Simulation summary

## amorphous Ta2O5 with 4.7 OH per nm², bis(acetylacetonato)dicarbonylruthenium adsorbed, 1.27 nm² cell
r²SCAN+rVV10 results
remark: crowded by its periodic images; one patch of a glass that a learned potential made; the slab has a lower form
shortest distance from the molecule's O to the surface's H: 1.74 angstrom
net Bader charge of the adsorbed molecule: 0.08 e

## amorphous SiO₂ surface bearing 4.1 OH groups per nm², methoxo(methyl)bis(methylcyclopentadienyl)hafnium adsorbed, A = 1.45 nm² per cell
r²SCAN+rVV10 results
remark: one patch of a glass that a learned potential made; the reference surface relaxed to a lower form; the slab has a lower form
shortest distance from the molecule's O to the surface's H: 1.56 angstrom
Δd_max(Hf–O)/d0 upon adsorption: 4 %
net Bader charge of the adsorbed molecule: 0.09 e

## amorphous Si₃N₄ film surface with NH₂ and NH site densities of 4.3 and 4.3 nm⁻², respectively, tricarbonyl(trimethylenemethane)ruthenium adsorbed on a full inhibitor layer of methanesulfonic acid (bound by MeSO3H + NH2* → CH3SO3* + NH3; 3.4 per nm²), A = 1.16 nm² per cell
r²SCAN+rVV10 results
remark: one patch of a glass that a learned potential made; the slab has a lower form
shortest distance from the molecule's O to the surface's H: 2.23 angstrom
height of the precursor Ru atom above the topmost heavy atom of the undisturbed layer: 1.8 angstrom
net Bader charge of the adsorbed molecule: 0.00 e

## amorphous Al₂O₃ surface bearing 7.2 OH groups per nm², MoOCl4 adsorbed on a full inhibitor layer of bis(dimethylamino)dimethylsilane (bound by SiMe2(NMe2)2 + H* → SiC4H12N* + C2H7N; 1.8 per nm²), A = 1.11 nm² per cell
r²SCAN+rVV10 results
remark: one patch of a glass that a learned potential made; the slab has a lower form
shortest distance from the molecule's O to the surface's H: 2.26 angstrom
height of the precursor Mo atom above the topmost heavy atom of the undisturbed layer: 1.1 angstrom
net Bader charge of the adsorbed molecule: -0.40 e